DFT results

| Crystal | System | Functional | Remark | Result |
|---|---|---|---|---|
| O_i at the Al₃Sc(111)/TiN(111) CSL interface (N-terminated TiN) | 0.87 nm² of interface per solute atom, surface cell ratio 1:4, relative rotation 0°, residual TiN strain -3.4% / -3.4% | r2SCAN | not checked against measurements; an idealized interface, with no sites tried inside the TiN | segregation energy at the most stable site, relative to an interstitial site in bulk Al₃Sc (negative = favourable) -1.07 eV |
| O-atom loss on electron ionization of gaseous WO₂ (products: WO⁺ + O + 2 e⁻) | - | r2SCAN-D4//ωB97X-D3(BJ) | not checked against measurements | thermochemical threshold at 0 K 14.91 eV |